tetragonal LaVO₄ was studied in r2SCAN meta-GGA, where its hole Fröhlich coupling constant equals 4.3 and its Fröhlich coupling constant α_e equals 3.1. BS2 [P21/c] was studied in r2SCAN meta-GGA, where its hole Fröhlich coupling constant equals 0.32 and its Fröhlich coupling constant α_e equals 0.20. cubic ordered In₀.₈₇₅Al₀.₁₂₅Sb [F4̄3m, No. 216] was studied in r2SCAN meta-GGA, where its hole Fröhlich coupling constant equals 0.12 and its Fröhlich coupling constant α_e equals 0.031. Within r2SCAN meta-GGA, karrooite (MgTi2O5) [Cmcm] is found to have a hole Fröhlich coupling constant of 2.7 and a Fröhlich coupling constant α_e of 3.4. Within r2SCAN meta-GGA, antiperovskite Ca₃BiN [Pm3̄m, No. 221] is found to have a hole Fröhlich coupling constant of 0.58 and a Fröhlich coupling constant α_e of 0.61. monoclinic O6 Pb1 Ti2 [C2/m, No. 12] was studied in r2SCAN meta-GGA, where its hole Fröhlich coupling constant equals 2.8 and its Fröhlich coupling constant α_e equals 1.4. AlSiP [R3m] was studied in r2SCAN meta-GGA, where its hole Fröhlich coupling constant equals 0.17 and its Fröhlich coupling constant α_e equals 0.18. rock-salt PbTe [Fm3̄m, No. 225] was studied in r2SCAN meta-GGA, where its hole Fröhlich coupling constant equals 0.43 and its Fröhlich coupling constant α_e equals 0.47. Within r2SCAN meta-GGA, GeS2 [I-42d] is found to have a hole Fröhlich coupling constant of 1.1 and a Fröhlich coupling constant α_e of 1.4. Within r2SCAN meta-GGA, monoclinic In1 Nb1 O4 [P2/c, No. 13] is found to have a hole Fröhlich coupling constant of 3.2 and a Fröhlich coupling constant α_e of 2.4. Within r2SCAN meta-GGA, CaGe2O5 [Pbam] is found to have a hole Fröhlich coupling constant of 6.3 and a Fröhlich coupling constant α_e of 1.3. Within r2SCAN meta-GGA, orthorhombic Al1 N1 O1 Zn1 [Pmc2₁, No. 26] is found to have a hole Fröhlich coupling constant of 1.8 and a Fröhlich coupling constant α_e of 0.93. 1T-PtS₂ was studied in r2SCAN meta-GGA, where its hole Fröhlich coupling constant equals 0.068 and its Fröhlich coupling constant α_e equals 0.051. Within r2SCAN meta-GGA, 2H-CuGaO₂ is found to have a hole Fröhlich coupling constant of 2.4 and a Fröhlich coupling constant α_e of 0.75. AlAsO4 [P3121] was studied in r2SCAN meta-GGA, where its hole Fröhlich coupling constant equals 7.5 and its Fröhlich coupling constant α_e equals 1.8. Within r2SCAN meta-GGA, monoclinic Mg1 O4 W1 [P2/c, No. 13] is found to have a hole Fröhlich coupling constant of 3.3 and a Fröhlich coupling constant α_e of 3.1.